Calculated properties

wurtzite aluminum nitride (space group #186), Ti(Al)–H(i) center, charge -2, spin 1, about Cs symmetry, nucleus: N with 3 Al at 1.81 to 1.84 Å and 1 Ti at 2.19 Å, 2.19 Å from the atom with the most spin by r2SCAN on HSE06 geometries → ¹⁴N nuclear quadrupole coupling constant -0.24 MHz, N↑ − N↓ in the atom's Voronoi cell 0.051 electrons